r2SCAN+rVV10 run on acetic acid adsorbed on fluorinated α-Al2O3(1-102), with 8.2 terminal F and 8.2 bridging F per nm², 0.82 intact molecules per nm² (remark: the surface is metastable, as it has a lower form; a bond of the surface opens) finished: energy cost of deforming the surface to its adsorbed geometry = 1.32 eV, E_def(adsorbate) = 0.26 eV, interaction term of the adsorption energy, with adsorbate and surface in their deformed geometries = -4.09 eV, nonlocal correlation contribution to the adsorption energy (dispersion) = -0.26 eV
r2SCAN+rVV10 run on GaMe3 adsorbed on bare monoclinic WO3(001), 0.92 intact molecules per nm² (remark: at best metastable, as a reacted form is lower in r2SCAN+rVV10) finished: energy cost of deforming the surface to its adsorbed geometry = 0.14 eV, E_def(adsorbate) = 0.14 eV, interaction term of the adsorption energy, with adsorbate and surface in their deformed geometries = -1.19 eV, nonlocal correlation contribution to the adsorption energy (dispersion) = -0.37 eV